revTPSS predicts that Cs2SnPCl (P-6m2) (remark: doubtful: it includes the strain energy of another functional's geometry) has a formation energy of -0.77 eV per atom.

PBEsol gives Ag3In2Sn (No. 123) (+2.25% [100] uniaxial strain, lateral dimensions fixed) a uniaxial stress, positive in tension of 2.004 GPa.

PBE gives WMoCu3Al3 (No. 25) (+0.8% [100] uniaxial strain) a density of states within about 0.2 eV of the Fermi level of 0.515 states/eV per atom, an energy relative to the unstrained cell of 0.235 meV/atom and a uniaxial stress, positive in tension of 0.714 GPa.

HSE06@PBE gives defect chalcopyrite CdGa2Te4 (I-4) (-2% biaxial strain in the (100) plane) a calculated band gap of 1.63 eV.